Simulation summary

Formula & System & Theory & Remark & Result \\
\hline
single N-for-S substitution in a freestanding 2H-MoS2 monolayer strained in plane to ε_xx = ε_yy = −2% & - & dielectric-dependent range-separated hybrid r2SCAN & - & stable charge state at midgap Fermi level -1 e; most positive thermodynamically stable charge 1 e; lowest thermodynamically stable charge state -1 e \\
the reactant complex of the gas-phase abstraction Pt(MeCp)(CH3)3 + H → Pt(MeCp)(CH2)(CH3)2 + H2 & doublet & ωB97X-D3(BJ) & - & ΔS(298 K, 1 bar) relative to separated reactants -69.0 J/(mol K); Hirshfeld partial charge summed over the first reactant's atoms -0.02 e; N_α − N_β on the first reactant fragment 0.03 \\
the gas-phase dissociative electron attachment e⁻ + AlCl(NH2) → AlCl + NH2⁻ & - & PBE0-D3(BJ)//ωB97X-D3(BJ) & not checked against measurements & thermochemical threshold at 0 K 1.98 eV \\
atomic P on the Al-terminated γ-TiAl(110) surface & indices of the four-atom cell, 1.5 P atoms/nm², most stable site & rev-vdW-DF2 & - & smallest of the three phosphorus vibration frequencies in the rigid-lattice approximation 72 cm-1; intermediate frequency among the three frozen-host vibrational modes of the phosphorus atom 241 cm-1; P vibrational frequency (highest of three modes, frozen lattice) 319 cm-1 \\